Simulation summary

Task: estimate the PET-OMAD-S+D3(BJ) (machine-learned potential) result for La<sub>3</sub>ScS<sub>6</sub> (space group P3m1, No. 156).
Answer: formation energy from the elements -2.01 eV/atom

Q: What does PET-OMat-S (machine-learned potential) give for Nb2Pt (space group I4/mcm) (remark: without LO-TO splitting)?
A: The highest phonon wavenumber at q = 0 (without LO–TO splitting) is 254 cm^-1.

Task: estimate the HSE06 result for ScLaPt<sub>2</sub>Al<sub>2</sub> (space group P-3m1, No. 164).
Answer: average DOS within approximately ±0.2 eV of the Fermi level 0.494 states/eV per atom

Q: What does PET-OMAD-S (machine-learned potential) give for D03 Mg<sub>3</sub>La?
A: The bulk modulus is 35 GPa.

Q: What does r2SCAN+D3(BJ)-ATM give for ordered HgSe<sub>0.8</sub>Te<sub>0.2</sub> (space group R3m, No. 160) (-2.4% uniaxial strain parallel to [0001])?
A: The V/N is 30.0 Å^3/atom.

Q: What does r²SCAN give for Ti<sub>2</sub>CAs (space group R-3m, No. 166)?
A: The bulk resistivity at room temperature is 42.5 μΩ cm.

Q: What does r²SCAN give for calcium stannate (space group R-3, No. 148) (-3% uniaxial strain parallel to [11-20])?
A: The min. optical phonon freq. at Γ (imag. as negative) is 157.4 cm^-1.

Task: estimate the r²SCAN result for RbPS<sub>3</sub> (space group Immm, No. 71).
Answer: V/N 28.3 Å^3/atom

Q: What does LDA give for Li<sub>2</sub>AgAuHfS<sub>4</sub> (space group I222, No. 23)?
A: The effective mass of electrons is 0.33 m_e.

Q: What does GGA-PBEsol give for TlCu<sub>3</sub>O<sub>2</sub> (space group P2, No. 3) (remark: without LO-TO splitting)?
A: The highest phonon wavenumber at q = 0 (without LO–TO splitting) is 719 cm^-1.

Q: What does GGA-PBEsol give for BaNi<sub>2</sub>Ga<sub>2</sub> (space group I4/mmm, No. 139)?
A: The formation energy from the elements is -0.26 eV/atom.

Q: What does optB88-vdW give for BiSbTe3 (space group P2/m)?
A: The min. optical phonon freq. at Γ (imag. as negative) is 28.95 cm^-1.